Formula  Space group  Case  Method  Density of electronic states g(E) within roughly 0.4 eV on either side of the Fermi level [states/eV per atom]
B2 PdSc  -  neutral vacancy on the Sc sublattice (VSc), 32-atom cell  PBEsol  0.663
orthorhombic Y3Mg5  Cmmm  Zn atom occupying a Mg lattice site (ZnMg) (site 3 of 3), 1 in 20  SG4  0.822